r2SCAN gives NdMoReO₈ in P2₁/c, monoclinic a V_zz(Mo) of -1.43 ×10²¹ V/m², a molybdenum electric field gradient (EFG) asymmetry parameter of 0.22, a Mo quadrupolar coupling magnitude of 0.758 MHz, a highest Mo NQR frequency of 0.225 MHz, a V_zz(Re) of -2.11 ×10²¹ V/m² and a rhenium electric field gradient (EFG) asymmetry parameter of 0.38.
HSE06 gives ordered Ba₀.₅Sr₀.₂₅Ca₀.₂₅O in P2/m, monoclinic a theoretical band-gap energy of 3.75 eV.
r2SCAN shifted to the HSE06 gap gives KBrO2F2 in Cmcm a refractive index along the a axis at 589 nm of 1.64, an index of refraction along b at a wavelength of 589 nm of 1.45 and a c-axis refractive index at 589 nm of 1.65.
r2SCAN predicts that EuLuCuS₃ in Cmcm, orthorhombic has a V_zz(Eu) of 4.96 ×10²¹ V/m², a europium electric field gradient (EFG) asymmetry parameter of 0.97, a Eu quadrupolar coupling magnitude of 108 MHz, a highest Eu NQR frequency of 28.8 MHz, a V_zz(Lu) of -2.79 ×10²¹ V/m² and a lutetium electric field gradient (EFG) asymmetry parameter of 0.82.
r2SCAN gives SrIn₂Sn₂ in I4/mmm, tetragonal a Sr-4d N(E_F) per eV per Sr atom of 0.20, an In-5s N(E_F) per eV per In atom of 0.051, an In-5p N(E_F) per eV per In atom of 0.24, a Sn-5s N(E_F) per eV per Sn atom of 0.068 and a Sn-5p N(E_F) per eV per Sn atom of 0.41.
r2SCAN predicts that NiPdAl in P4/nmm, tetragonal has an interband contribution to ε_2 at 0.5 eV of 29, an interband contribution to ε_2 at 0.75 eV of 38, an interband contribution to ε_2 at 1 eV of 24, an interband contribution to ε_2 at 1.25 eV of 16, an interband contribution to ε_2 at 1.5 eV of 13 and an interband contribution to ε_2 at 2 eV of 18.
r2SCAN predicts that Sc₂TaN₃ in Pnma, orthorhombic has an average partial charge on scandium by Bader partitioning of 1.79 e, an average partial charge on tantalum by Bader partitioning of 2.12 e and an average partial charge on nitrogen by Bader partitioning of -1.90 e.
r2SCAN predicts that ordered Ba₀.₇₅Ca₀.₂₅Au in P4/mmm, tetragonal has a V/N of 29.5 Å3/atom.